| crystal | system | theory | remark | core-level Zn 2p binding-energy shift (relative to its element's mean in the defect-free film) [eV] |
|---|---|---|---|---|
| a-InGaZnO4 | Zn atom (neighbours O at 1.97, 1.98, 2.11, 2.12 and 2.20 Å; nearest metal Zn at 2.83 Å), defect-free, melt-quenched sample 7 | LAK ΔSCF on r2SCAN geometries | not checked against measurements; a learned potential made the glass | -0.24 |